Calculated properties

| Crystal | Case | Functional | Remark | Result |
|---|---|---|---|---|
| N on O's site near the interface of amorphous SiO2 on amorphous InGaZnO4 | 6.5 Å into the amorphous InGaZnO4 from interface 1 | r2SCAN | one site in one model; the glass itself may hold the carrier; includes a wider rearrangement of the stack; an unsure charge correction; the same calculation in HSE06 missed its lab check | defect level (+5/+4) above EV of a-InGaZnO4 1.17 eV; defect level (+4/-1) above EV of a-InGaZnO4 1.23 eV |
| the aqueous conversion of [TiO(C2H4O2)(OH)2]²⁻ (square pyramidal, singlet, ligand bound by 2 alcohol O) to [Ti(C2H4O2)(OH)4]²⁻ (octahedral, singlet, ligand bound by 2 alcohol O) | balanced by liquid water; ligand, in any protonation state: ethylene glycol | ωB97M-V/SMD//B3LYP-D4 with 12 explicit outer waters and a learned potential's vibrations | not checked against measurements; unsure by about 10 kJ/mol | standard Gibbs energy change (ΔG°, 25 °C) 7.0 kJ mol⁻¹ |
| amorphous In-Ga oxide (In:Ga = 1:1) | In atom (neighbours O at 2.01, 2.07, 2.13, 2.15 and 2.30 Å; nearest metal Ga at 3.03 Å; 2.38 Å from the defect) at an O vacancy (charge +2; the missing O was bonded to 3 In and 1 Ga; nearest metals In at 2.4 Å, In at 2.5 Å, Ga at 2.7 Å, In at 2.7 Å and Ga at 3.2 Å) | r2SCAN | such values missed their lab check, which had only other elements; a learned potential made the glass; the structure isn't a minimum in HSE06 | C_Q(¹¹⁵In) -314 MHz; asymmetry parameter η of the electric field gradient tensor 0.85 |
| (101) surface of α-cristobalite SiO2 with a single-silanol density of 4.9 nm⁻² | etch step (*O)3Si(CH3) + H2O(g) → (*O)2Si(CH3)(OH) + *OH (H2O breaking the Si-O back bond), 1.63 nm² cell | transition-state theory on HSE06-D3(BJ)//r²SCAN+rVV10 | r2SCAN+rVV10 missed its lab check on barriers | log10(k/s⁻¹) for barrier crossing from the adsorbed state at 25 °C -23.6; log10(k/s⁻¹) for barrier crossing from the adsorbed state at 250 °C -8.2 |
| *CH2CHCCCHCHC → *CHCHCCCHCHC + *H over Ir(100) | - | r²SCAN+rVV10//rev-vdW-DF2 | not checked against measurements | ΔrE for separately adsorbed species -0.41 eV |
| gaseous CHBrI2 | name: bromodiiodomethane | binary-encounter-Bethe (BEB) theory on Hartree-Fock orbitals with an ωB97M-V threshold | this method missed its lab check | σ_max (total electron-impact ionization) 16.2 Å² |
| gas-phase proton-transfer reaction Si(CH3)4 + CH3OH → Si(CH3)3(OCH3) + CH4 | - | transition-state theory with Eckart tunneling on ωB97M-V//ωB97X-D3(BJ) | this method missed its lab check on rates | log10 of the per-collision reaction probability at 100 °C in the high-pressure limit -30.5; log10 of the per-collision reaction probability at 200 °C in the high-pressure limit -25.0; log10 of the per-collision reaction probability at 300 °C in the high-pressure limit -21.5; log10 of the per-collision reaction probability at 400 °C in the high-pressure limit -18.9 |
| single Na adatom on the Rh(111) surface | - | transition-state theory on r²SCAN+rVV10 with PBEsol's prefactor | this method missed its lab check on barriers; the slab's magnetism may be an artefact; only a scale, as the barrier is under 3 kT | hopping rate per path in the easiest direction at 25 °C 6.7e+11 s⁻¹; hopping rate per path in the easiest direction at 100 °C 7.4e+11 s⁻¹; hopping rate per path in the easiest direction at 250 °C 8.3e+11 s⁻¹; hopping rate per path in the easiest direction at 400 °C 8.8e+11 s⁻¹ |
| regular O atom near the interface of SiO2 on Si0.75Ge0.25(001) strained to Si | 0.5 Å into the amorphous SiO2 from interface 2, total charge +1, reaction: H in a bond of the channel → H on the interface's O | HSE06 | one path at one site in one model; an end point may not be fully relaxed; more than one step, with one saddle converged; the reactants have a lower arrangement; not checked against measurements | ETS − EIS 1.29 eV |
| Si0.5Ge0.5(100) p(2×2), clean, with buckled (asymmetric) dimers | etch step (*Ge)2(*SiF)GeF → the surface without it + GeF2(g) (GeF2 leaving, with its neighbour's F; once the site has reacted with 1 F2), 1.22 nm² cell | HSE06-D3(BJ)//r²SCAN+rVV10 | r2SCAN+rVV10 missed its lab check on desorption; for the first to leave a perfect terrace; one random arrangement of the alloy; other bonds change too | reaction energy to separated products 4.88 eV; desorption energy of the gas-phase product 1.09 eV |
| adsorbed HCOO on Ru(0001) with preadsorbed CH2CHCH2 at 2.9 per nm² | 1.02 nm² cell | r²SCAN+rVV10//rev-vdW-DF2 | the same calculation in rev-vdW-DF2 missed its lab check on clean surfaces | ΔEf (vs. H2O(g), CH4(g), H2(g)) 0.54 eV; adsorption energy relative to that on the clean surface (positive = destabilized) -0.19 eV |
| a-InGaZnO (In:Ga:Zn = 2:1:3) | In atom (bonded to 5 O; to 6 O without the defect; 3.80 Å from the defect) at interstitial H (charge -1; as a hydroxyl; nearest metals In at 2.3 Å, In at 2.5 Å, Zn at 2.5 Å, Zn at 2.6 Å and Zn at 2.7 Å) | r2SCAN | such values missed their lab check, which had only other elements; a learned potential made the glass; metals trap two of the electrons, and in HSE06 such forms are almost never as stable as charge +1 | C_Q(¹¹⁵In) 139 MHz; asymmetry parameter η of the electric field gradient tensor 0.48 |
| H-free a-SiO_xC_y with 9 at.% C (cell composition Si42C10O64) | reaction Si-O + HBr → Si-Br + H-O of one molecule with one Si-O bond, at one 1.67 Å bond picked for a low product, with the attacked Si bonded to 4 O, and the leaving O to 2 Si at an angle of 133° to the bond | transition-state theory on r²SCAN+rVV10 | not checked against measurements; the glass is a bond-switching model; no tunnelling or back reaction | log10 of the frequency factor in s⁻¹ at 900 °C, zero-point term included 12.4 |
| single C atom inserted into amorphous TaC | mean over cells, without zero-point energy | r2SCAN | not checked against measurements; the glass itself settled at a site, which makes this unsure; a cell of the glass isn't fully settled; a most stable site has a host atom moved to another place, and a lower one may have been missed; a learned potential made the glass | solution energy per solute atom at the energetically preferred site, with respect to diamond -0.41 eV |
| bare monoclinic HfO2(-111) | reaction BCl3 → BCl2* + Cl* (dissociative adsorption), 1.31 nm² cell | HSE06-D3(BJ)//r²SCAN+rVV10 | not checked against measurements | pre-reaction adsorption energy (negative = energetically favorable) -3.10 eV; ΔE from reactants at infinite separation to product -2.98 eV; reaction energy from separated reactants to product at the most stable site found -3.02 eV |
| (110)-oriented GaP surface, otherwise free of adsorbates | reaction Cl* + H* → HCl(g) (recombinative desorption) at two top atoms that face each other across a trough (Ga-Cl and P-H), 1.25 nm² cell | r²SCAN+rVV10 | this method missed its lab check on barriers; the saddle may be that of another motion | energy barrier 1.04 eV; reverse barrier from the adsorbed products 0.01 eV; overall ΔE‡ including the desorption step (greatest rise from any state to any that follows it) 1.39 eV |